{"formula": "amorphous ternary oxide containing indium and zinc in a mole ratio of 5 to 1", "case": "O atom (bonded to 3 In; 1.57 Å from the defect) at interstitial H (charge +1; as a hydroxyl; nearest metals In at 2.6 Å, In at 2.7 Å, In at 2.8 Å, In at 2.9 Å and In at 3.0 Å)", "xc": "HSE06 on r2SCAN geometries", "remark": "such values missed their lab check; a learned potential made the glass", "¹⁷O QCC (C_Q) [MHz]": 3.39}
{"formula": "the reaction NH* → H* + N* on Al/Co-terminated CoAl(110) precovered with 6.6 AlCl per nm²", "case": "0.91 nm² cell", "xc": "rev-vdW-DF2", "remark": "the barrier may be too high, as the path starts above the reactants' lowest state; the layer rearranges into a higher form than its reference, and a lower one may exist", "dTS(N-H), breaking bond [Å]": 1.45, "absolute value of the transition-state imaginary frequency, frozen slab [cm-1]": 1251, "net charge on the adsorbate at the saddle point (Bader partitioning) [e]": -1.49, "zero-point energy contribution to the forward activation barrier [eV]": -0.18}
{"formula": "capacitor stack at 0 V (film: wurtzite Zn0.67Mg0.33O (0001), both electrodes: W-terminated WN (0001))", "case": "8 cation layers, chemically ordered alloy with zigzag chains of the minority cation, NiAs-structured WN strained to fit the film, single ferroelectric domain", "xc": "r2SCAN+rVV10", "remark": "the same calculation in HSE06 missed its lab check; an interface reacted; carriers spilled into the film in r2SCAN+rVV10, so barriers and fields reflect a pinned band edge, not the interface", "EC − EF at the interface that the polarisation points away from [eV]": -0.63, "electron injection barrier at the electrode to which the polarization points [eV]": -0.75, "Φp (P pointing away from the interface) [eV]": 2.77, "hole injection barrier at the electrode to which the polarization points [eV]": 2.89}
{"formula": "a shorted capacitor of tetragonal (P4mm) PbTiO3 (001) between Pt(001) electrodes", "case": "17 cation planes thick, ending in TiO2, fcc Pt strained to fit the film, abrupt single-domain model, with Al in place of all the outermost cations at its top interface, polarized toward the top interface, reached by spontaneous reversal from the opposite polarity", "xc": "r2SCAN+rVV10", "remark": "not checked against measurements; carriers spilled into the film in r2SCAN+rVV10, so barriers and fields reflect a pinned band edge, not the interface", "polarization perpendicular to the film for the geometry of its central layers, taken at zero electric field [μC/cm²]": 76.8, "electric displacement D at the film center [μC/cm²]": 75.3}